DFT results

β-Ga2O3 in C2/m, phosphorus at the oxygen position (PO), charge -1, on the O site with 3 Ga at 1.84 to 1.94 Å, atom: O with 4 Ga at 1.89 to 2.13 Å, 2.8 Å from the defect by HSE06 ΔSCF on r2SCAN geometries (remark: such values missed their lab check) => ΔE_B(O 1s) relative to the same site in the perfect lattice -0.90 eV, O 1s core-level binding energy shift relative to the average over O sites in the perfect crystal -0.80 eV
F* on Si-terminated tetragonal MoSi2(112) with additional Si preadsorbed at a coverage of 16.9 nm⁻², 1.24 nm² cell by optB88-vdW//rev-vdW-DF2 (remark: the same calculation in rev-vdW-DF2 missed its lab check on clean surfaces; the surface itself rearranges; the layer rearranges into a lower form than its reference; the layer has a lower arrangement that the search missed) => adsorbate binding energy (negative = attractive) -5.69 eV, change in adsorbate binding energy from the clean surface (positive = weakened, negative = strengthened) -0.09 eV